Simulation summary

| compound | symmetry | case | theory | remark | result |
|---|---|---|---|---|---|
| rutile GeO2 | P42/mnm | As on Ge's site, charge 0, spin 1/2, about D2h symmetry, nucleus: Ge with 6 O at 1.87 to 1.92 Å, 2.9 Å from the atom with the most spin, mean of 2 alike | r2SCAN on HSE06 geometries | this charge is never the stable one; the sign means little, as η is near 1 | e²qQ/h of ⁷³Ge 16.3 MHz |
| beta-gallium oxide | C2/m | Ge–Mg complex (GeGa–MgGa), charge +1, spin 1/2, on the Ga site with 4 O at a mean 1.84 Å and the Ga site with 6 O at a mean 2.00 Å, about C1 symmetry, nucleus: Ge with 4 O at 1.73 to 1.77 Å, part of the defect, 3.71 Å from the atom with the most spin | HSE06 hybrid DFT | - | e²qQ/h of ⁷³Ge 26.5 MHz; quadrupole asymmetry parameter 0.50; spin density integrated over the atom's Voronoi cell 0.000 electrons |